Calculated properties

With DFT (r2SCAN), we obtain for diffusion of interstitial Ge in zinc blende BN (q = 0) (remark: this method missed its lab check) a 3D migration barrier of 6.01 eV.

With hybrid DFT (HSE06), we obtain for diffusion of interstitial H in zinc blende GaP (q = +1) a 3D migration barrier of 0.80 eV.

Calculations on diffusion of interstitial Hf in wurtzite GaN (q = +2) with RPA+ on r2SCAN's orbitals (remark: In r2SCAN a form with the displaced host atom further from the guest, or the host further rearranged, lies up to 0.1 eV below the lowest compact form; this method missed its lab check) yield a ΔEm for migration in the (0 0 1) plane of 1.68 eV.

With DFT (r2SCAN), we obtain for diffusion of Ti-site W via Ti vacancies in rutile TiO₂ (q = -2) a migration barrier along [0 0 1] of 2.36 eV, a highest transition-state energy among solute hops of 2.16 eV and a migration barrier ΔEm in all three dimensions (upper limit) of 3.34 eV.

Calculations on diffusion of interstitial S in rhombohedral LiTaO₃ (q = +2) with DFT (r2SCAN) yield a 3D migration barrier of 0.99 eV.

Calculations on Ba migration by the interstitial mechanism in BaAl2O4 in P6322 (charge: 2, path: the easiest) with HSE06 on a learned potential's paths yield a migration energy barrier of 1.00 eV.

Calculations on diffusion of interstitial Zn in θ-Al₂O₃ (q = +2) with DFT (r2SCAN) yield a migration barrier along [0 1 0] of 0.88 eV, an activation barrier for migration along the (2 0 1̄) plane (upper bound) of 1.59 eV and a migration barrier ΔEm in all three dimensions (upper limit) of 2.05 eV.

With r2SCAN on a learned potential's paths, we obtain for diffusion of interstitial Al in YbCr₂Al₂₀ in Fd3̄m (path: the easiest) a migration energy barrier of 0.02 eV.

With DFT (r2SCAN), we obtain for diffusion of interstitial Ge in hexagonal La₂O₃ (q = +4) (remark: The lowest form's or the saddle's largest moves, in the smaller cell and then in HSE06, add up to over 0.8 Å, so HSE06's value is less sure) a ΔEm for migration in the (0 0 1) plane of 1.52 eV and a migration barrier ΔEm in all three dimensions (upper limit) of 2.56 eV.

With hybrid DFT (HSE06), we obtain for diffusion of interstitial Sb in diamond-cubic Ge (q = +1) a 3D migration barrier of 0.91 eV.

Calculations on diffusion of Si-site N via Si vacancies in 4H-SiC (q = +1) with RPA+ on r2SCAN's orbitals (remark: In r2SCAN a form with the empty site further from the guest, or the host further rearranged, lies up to 0.9 eV below the lowest compact form; In r2SCAN the search met a form with two or more host atoms on other elements' sites, 7.3 eV under the path's top; The program warned of excitonic_instability at the lowest form or on the highest hop, so an electronic state may not be the lowest; At the highest saddle the closed shell isn't the lowest electronic state; r2SCAN's gap at that k-point is only 0.19 eV in one structure, and the RPA is unsure at small gaps; this method missed its lab check) yield a ΔEm for migration in the (0 0 1) plane of 6.60 eV.

With hybrid DFT (HSE06), we obtain for diffusion of interstitial Ar in zinc blende InP (q = 0) a 3D migration barrier of 1.03 eV.

Calculations on Ga migration by the interstitial mechanism in Ga4Sb3As in P-43m (charge: 3, path: the easiest) with r2SCAN+rVV10 on a learned potential's paths yield a migration energy barrier of 1.26 eV.

With DFT (r2SCAN), we obtain for diffusion of interstitial P in zinc blende GaAs (q = -1) a 3D migration barrier of 0.88 eV.

Calculations on diffusion of interstitial B in zinc blende ZnSe (q = +3) with RPA+ on HSE06's orbitals (remark: this method missed its lab check) yield a 3D migration barrier of 1.04 eV.

With DFT (r2SCAN), we obtain for diffusion of Zn-site Mg via Zn vacancies in zinc blende ZnS (q = -2) a 3D migration barrier of 1.32 eV and a highest transition-state energy among solute hops of 0.69 eV.